{"formula": "Sc4SbTe3", "sg": "I4/mmm", "case": "(100) face, thickness t = 11.6 Å", "xc": "SevenNet-l3i5 (machine-learned potential)", "specific surface energy [J m⁻²]": 0.2}
{"formula": "PtSnS4", "sg": "P-3m1", "case": "neutral S monovacancy (V(S)) (site 1 of 4), 36 atoms per supercell, pure elements as reference", "xc": "r²SCAN+D3(BJ)", "E_f [eV]": 2.0}
{"formula": "Cu2IrMg3", "sg": "P-3m1", "xc": "rev-vdW-DF2", "mean density of states in a window of roughly ±0.4 eV centred on EF [states/eV per atom]": 0.314}
{"formula": "Mo3W4Nb2", "sg": "P-3m1", "case": "(0001) face, thickness t = 8.2 Å", "xc": "PBEsol", "mean density of states in a window of roughly ±0.2 eV centred on EF [states/eV per atom]": 0.875}
{"formula": "Ta2ScLuO8", "sg": "P2", "case": "Zr incorporated on the Ta sublattice (Zr(Ta)) (site 2 of 2), substituted fraction x = 1/4", "xc": "HSE06", "theoretical largest spacing between adjacent energy levels near the Fermi level [eV]": 5.274, "theoretical energy gap between occupied and unoccupied states [eV]": 0.264, "net magnetic moment of the simulation cell (spin only) [μ_B]": 1, "largest local magnetic moment (spin contribution) [μ_B]": 0.301}
{"formula": "Zn2HgS3", "sg": "Imm2", "xc": "LDA", "theoretical lowest direct band-gap energy E_dir [eV]": 0.752}
{"formula": "Al4AuSc5", "sg": "P4/mmm", "case": "(110) face, thickness t = 7.1 Å", "xc": "HSEsol", "remark": "doubtful: it includes the strain energy of another functional's geometry", "specific surface energy [J m⁻²]": 1.5}
{"formula": "WNbTiN3", "sg": "P3m1", "case": "neutral Ti on the W site (Ti(W)), 24 atoms per supercell, pure elements as reference", "xc": "BEEF-vdW", "E_f [eV]": -2.8}
{"formula": "ordered Rb1.5Na0.5AuSb", "sg": "Pm", "xc": "HSE06", "volume per atom [Å3/atom]": 36}
{"formula": "Ge4C", "sg": "P-1", "case": "In substituting for Ge (site 4 of 4), 1 in 24", "xc": "r2SCAN", "a-axis length [Å]": 3.640, "lattice constant b [Å]": 5.365, "cell parameter along the c axis [Å]": 9.859, "doped-site bond distance d_avg, averaged over the 4 nearest neighbours [Å]": 2.528, "change in average atomic volume [%]": 1.286}
{"formula": "CuBa2F6", "sg": "Cmce", "case": "neutral F monovacancy (V(F)) (3-fold site), 36 atoms per supercell, pure elements as reference", "xc": "BLYP", "remark": "doubtful: it includes the strain energy of another functional's geometry", "E_f [eV]": 3.1}
{"formula": "SnSiO3", "sg": "R-3", "case": "neutral O monovacancy (V(O)), 30 atoms per supercell, pure elements as reference", "xc": "MACE-MPA-0 (machine-learned potential)", "E_f [eV]": 5.0}